DFT results

[r2SCANh] rhombohedral Ac1 K1 Te2 (R-3m): magnetic moment per atom = 0.0 μB per atom
[r2SCAN+rVV10] monoclinic vanadium ditelluride (C2/m) (remark: the magnetic order is undecided): magnetic moment per atom = 0.4 μB per atom
[HSE06] triclinic Bi8 In2 Ir1 O28 Rh1 Ta4 (P1): magnetic moment per atom = 0.0 μB per atom
[r2SCAN] monoclinic Li5 Mo7 N12 (Pm): magnetic moment per atom = 0.0 μB per atom
[r2SCAN] cubic Al1 Fe2 Ti1 (Fm-3m): magnetic moment per atom = 0.2 μB per atom [experiment: Al1 Fe2 Ti1 (phase not stated): saturation moment per atom = 0.0275 μB (4.2 K)]
[r2SCAN] orthorhombic As1 Cl1 O2 Pb1 (P212121): magnetic moment per atom = 0.0 μB per atom
[r2SCAN+rVV10] rhombohedral Ca1 Na12 O7 (R-3): magnetic moment per atom = 0.0 μB per atom
[r2SCAN] orthorhombic Au2 Eu1 In4 (Pnma) (remark: the magnetic order is undecided): magnetic moment per atom = 0.0 μB per atom
[r2SCAN] NaIn2O4 (Fd-3m): magnetic moment per atom = 0.1 μB per atom
[r2SCAN] Be2(BO3)F (Pbca): magnetic moment per atom = 0.0 μB per atom
[r2SCAN] rhombohedral Au4 Hf3 O8 (R-3m): magnetic moment per atom = 0.0 μB per atom
[r2SCAN] trigonal As3 C5 Ta3 V4 (P3m1): magnetic moment per atom = 0.0 μB per atom
[HSE06] orthorhombic Ag2 Cd1 S4 Si1 (Pmn21): magnetic moment per atom = 0.0 μB per atom
[r2SCAN+U] tetragonal As2 O8 Sr1 V2 (P4bm): magnetic moment per atom = 0.0 μB per atom
[r2SCAN+rVV10] Sr5Ir4As4Br2F4 (I4/mmm): magnetic moment per atom = 0.0 μB per atom
[r2SCAN] monoclinic Cr1 Nb4 O20 Si1 V2 (P2): magnetic moment per atom = 0.0 μB per atom
[vdW-DF-cx] rhombohedral Ga1 Se1 Si1 (R-3m): magnetic moment per atom = 0.0 μB per atom
[r2SCAN] orthorhombic Cu1 La1 Mg1 S3 (Cmcm): magnetic moment per atom = 0.0 μB per atom
[r2SCAN] Ti3Au2N2 (P-3m1): magnetic moment per atom = 0.2 μB per atom
[r2SCAN+rVV10] hexagonal As2 Cd1 Mg1 Se2 Sr3 (P63mc): magnetic moment per atom = 0.0 μB per atom
[r2SCAN] Ge2Si (I4/mmm): magnetic moment per atom = 0.0 μB per atom
[r2SCAN+U] triclinic Ca4 O9 V2 (P-1): magnetic moment per atom = 0.0 μB per atom
[r2SCAN] rhombohedral Mn3 O6 W1 (R-3): magnetic moment per atom = 0.0 μB per atom
[r2SCAN] orthorhombic Ge1 Ru4 Si3 Zn1 (Cmcm): magnetic moment per atom = 0.0 μB per atom
[r2SCAN] Mg2Zn (I4/mcm): magnetic moment per atom = 0.0 μB per atom
[r2SCAN] rhombohedral barium hexafluorohafnate (R-3): magnetic moment per atom = 0.0 μB per atom
[LDA] cubic Pd2 Sc1 Y1 (Fm-3m): magnetic moment per atom = 0.0 μB per atom
[r2SCAN] monoclinic C9 Ta10 (C2/m): magnetic moment per atom = 0.0 μB per atom
[PBEsol] hexagonal C1 N2 Re7 (P-6m2): magnetic moment per atom = 0.0 μB per atom
[r2SCAN] ScAl3N4 (I-42m): magnetic moment per atom = 0.0 μB per atom
[r2SCAN] K2TiO3 (Cc): magnetic moment per atom = 0.0 μB per atom
[r2SCAN] rhombohedral Cd1 Ga4 Pt4 Si3 (R3m): magnetic moment per atom = 0.0 μB per atom